According to LAK on r²SCAN geometries, a Ga atom (bonded to 4 O; 3.00 Å from the defect) at an O vacancy (charge 0; the missing O was bonded to 2 Ga and 1 Zn; nearest metals Ga at 1.5 Å, Ga at 1.6 Å, Zn at 2.7 Å, Ga at 3.0 Å and Ga at 3.5 Å) in amorphous In-Ga-Zn-O (In:Ga:Zn = 1:4:1) (remark: such values missed their lab check; a learned potential made the glass) has a ⁷¹Ga quadrupole coupling C_Q (eQV_zz/h) of -12.7 MHz.
At the HSE06 on r²SCAN geometries level, a Ga atom (bonded to 4 O at 1.81 to 1.86 Å) (the higher in coupling of 2 such) in amorphous Ga-Zn mixed oxide with a molar Ga-to-Zn ratio of 5:1 (non-defective cell, melt-quench realization 6) (remark: such values missed their lab check; a learned potential made the glass; the sign means little, as η is near 1) shows a ⁷¹Ga quadrupole coupling C_Q (eQV_zz/h) of 14.9 MHz.
According to LAK on r²SCAN geometries, a Ga atom (bonded to 4 O; 2.44 Å from the defect) at interstitial H (charge -1; as a hydroxyl; nearest metals Ga at 2.4 Å, Ga at 2.4 Å, Ga at 2.6 Å, Ga at 2.9 Å and Ga at 3.0 Å) in amorphous Ga-Zn mixed oxide with a molar Ga-to-Zn ratio of 2:1 (remark: such values missed their lab check; a learned potential made the glass; metals trap two of the electrons; includes a lasting rearrangement of the glass) has a ⁷¹Ga quadrupole coupling C_Q (eQV_zz/h) of 22.4 MHz.
At the HSE06 on r²SCAN geometries level, a Ga atom (bonded to 5 O; 3.77 Å from the defect) at interstitial H (charge -1; as a hydroxyl; nearest metals Ga at 2.4 Å, Ga at 2.6 Å, Ga at 3.0 Å, Ga at 3.4 Å and Ga at 3.4 Å) in glassy Ga2O3 (remark: such values missed their lab check; a learned potential made the glass; metals trap two of the electrons; includes a lasting rearrangement of the glass) shows a ⁷¹Ga quadrupole coupling C_Q (eQV_zz/h) of -29.3 MHz.